Calculated properties

La3Co2Al3 (#63) / r2SCAN / bulk modulus: 56 GPa